Crystal, System, Method, Remark, "O 1s binding energy shift without final-state effects, relative to the O average in the defect-free film [eV]", Defect-induced initial-state shift in the O 1s binding energy of the same atom [eV]
low-density a-InGaZnO4 (ρ = 5.24 g/cm³), "O atom (bonded to 1 In and 2 Ga; 3.21 Å from the defect) at interstitial H (charge -1; as H on metal; nearest metals Zn at 1.7 Å, Zn at 1.8 Å, Zn at 2.9 Å, In at 3.0 Å and Ga at 3.6 Å)", r2SCAN, "not checked against measurements; a learned potential made the glass; usually not the lowest form at this charge; includes a lasting rearrangement of the glass; without the cell's charged background, about 0.2 eV higher per unit of positive charge; with the core hole its sign may differ", 0.59, 0.06